DFT results

compound, space group, system, functional, remark, result
elemental silver, -, after r2SCAN structural relaxation, LAK, -, ballistic conductance per area (across the (001) plane) 0.855 ×10¹⁵ S/m²; ballistic conductance per area (across the (110) plane) 0.907 ×10¹⁵ S/m²; ballistic conductance per area (across the (111) plane) 0.868 ×10¹⁵ S/m²
nickel disilicide, Fm-3m, after r2SCAN structural relaxation, HSE06, -, ballistic conductance per area (across the (001) plane) 0.500 ×10¹⁵ S/m²; ballistic conductance per area (across the (110) plane) 0.535 ×10¹⁵ S/m²; ballistic conductance per area (across the (111) plane) 0.569 ×10¹⁵ S/m²
shandite-type Pd3Tl2S2, -, after r2SCAN structural relaxation, PBEsol, -, ballistic conductance per area (across the (0001) plane) 0.338 ×10¹⁵ S/m²; ballistic conductance per area (across the (10-10) plane) 0.313 ×10¹⁵ S/m²; ballistic conductance per area (across the (11-20) plane) 0.316 ×10¹⁵ S/m²; ballistic conductance per area (across the (10-11) plane) 0.308 ×10¹⁵ S/m²
SrPt2Cd4, P4_2/mnm, after r2SCAN structural relaxation, LAK, -, ballistic conductance per area (across the (001) plane) 0.530 ×10¹⁵ S/m²; ballistic conductance per area (across the (100) plane) 0.425 ×10¹⁵ S/m²; ballistic conductance per area (across the (110) plane) 0.454 ×10¹⁵ S/m²; ballistic conductance per area (across the (101) plane) 0.548 ×10¹⁵ S/m²; ballistic conductance per area (across the (111) plane) 0.545 ×10¹⁵ S/m²
B2 rhodium aluminide, -, -, PBEsol, not checked against measurements, ballistic conductance per area (across the (001) plane) 0.481 ×10¹⁵ S/m²; ballistic conductance per area (across the (110) plane) 0.423 ×10¹⁵ S/m²; ballistic conductance per area (across the (111) plane) 0.430 ×10¹⁵ S/m²; ballistic conductance per area (mean over all planes) 0.443 ×10¹⁵ S/m²
LiMgPdSb, F-43m, after r2SCAN structural relaxation, HSE06, the lattice has imaginary phonons at 295 K in one or more functionals, ballistic conductance per area (across the (001) plane) 0.113 ×10¹⁵ S/m²; ballistic conductance per area (across the (110) plane) 0.114 ×10¹⁵ S/m²; ballistic conductance per area (across the (111) plane) 0.114 ×10¹⁵ S/m²
LiIrIn2, Fm-3m, -, HSE06, not checked against measurements, ballistic conductance per area (across the (001) plane) 0.779 ×10¹⁵ S/m²; ballistic conductance per area (across the (110) plane) 0.760 ×10¹⁵ S/m²; ballistic conductance per area (across the (111) plane) 0.775 ×10¹⁵ S/m²; ballistic conductance per area (mean over all planes) 0.771 ×10¹⁵ S/m²
SrPdIn, Pnma, "r2SCAN cell and atomic positions, with c > a > b", LAK, -, ballistic conductance per area (across the (001) plane) 0.255 ×10¹⁵ S/m²; ballistic conductance per area (across the (100) plane) 0.299 ×10¹⁵ S/m²; ballistic conductance per area (across the (010) plane) 0.504 ×10¹⁵ S/m²; ballistic conductance per area (across the (110) plane) 0.485 ×10¹⁵ S/m²; ballistic conductance per area (across the (101) plane) 0.290 ×10¹⁵ S/m²; ballistic conductance per area (across the (011) plane) 0.463 ×10¹⁵ S/m²
Pd2Zn, Pnma, "r2SCAN structure, axes b < a < c", PBEsol, -, ballistic conductance per area (across the (001) plane) 0.454 ×10¹⁵ S/m²; ballistic conductance per area (across the (100) plane) 0.474 ×10¹⁵ S/m²; ballistic conductance per area (across the (010) plane) 0.299 ×10¹⁵ S/m²; ballistic conductance per area (across the (110) plane) 0.402 ×10¹⁵ S/m²; ballistic conductance per area (across the (101) plane) 0.496 ×10¹⁵ S/m²; ballistic conductance per area (across the (011) plane) 0.357 ×10¹⁵ S/m²
CsCl-type LiAg, Pm-3m, after r2SCAN structural relaxation, HSE06, -, ballistic conductance per area (across the (001) plane) 0.780 ×10¹⁵ S/m²; ballistic conductance per area (across the (110) plane) 0.754 ×10¹⁵ S/m²; ballistic conductance per area (across the (111) plane) 0.813 ×10¹⁵ S/m²
ZrCo2Si2, I4/mmm, -, TASK, not checked against measurements, ballistic conductance per area (across the (001) plane) 0.735 ×10¹⁵ S/m²; ballistic conductance per area (across the (100) plane) 0.497 ×10¹⁵ S/m²; ballistic conductance per area (across the (110) plane) 0.481 ×10¹⁵ S/m²; ballistic conductance per area (across the (101) plane) 0.534 ×10¹⁵ S/m²; ballistic conductance per area (across the (111) plane) 0.508 ×10¹⁵ S/m²; ballistic conductance per area (mean over all planes) 0.585 ×10¹⁵ S/m²
rock-salt scandium bismuthide, Fm-3m, after r2SCAN structural relaxation, r2SCAN, "without dispersion, so weakly bound layers or chains may lie too far apart", ballistic conductance per area (across the (001) plane) 0.136 ×10¹⁵ S/m²; ballistic conductance per area (across the (110) plane) 0.139 ×10¹⁵ S/m²; ballistic conductance per area (across the (111) plane) 0.142 ×10¹⁵ S/m²
La3Pt4, R-3, after r2SCAN structural relaxation, r2SCAN with spin–orbit coupling, -, ballistic conductance per area (across the (0001) plane) 0.306 ×10¹⁵ S/m²; ballistic conductance per area (across the (10-10) plane) 0.195 ×10¹⁵ S/m²; ballistic conductance per area (across the (11-20) plane) 0.193 ×10¹⁵ S/m²; ballistic conductance per area (across the (10-11) plane) 0.287 ×10¹⁵ S/m²
ZrGa2, Cmmm, r2SCAN-optimized geometry with lattice parameters a < c < b, r2SCAN, -, ballistic conductance per area (across the (111) plane) 0.420 ×10¹⁵ S/m²
MgNiGe, Pnma, "r2SCAN cell and atomic positions, with c > a > b", LAK, -, ballistic conductance per area (across the (111) plane) 0.579 ×10¹⁵ S/m²
LiAg2Al, Fm-3m, after r2SCAN structural relaxation, PBEsol, -, ballistic conductance per area (across the (001) plane) 0.856 ×10¹⁵ S/m²; ballistic conductance per area (across the (110) plane) 0.843 ×10¹⁵ S/m²; ballistic conductance per area (across the (111) plane) 0.870 ×10¹⁵ S/m²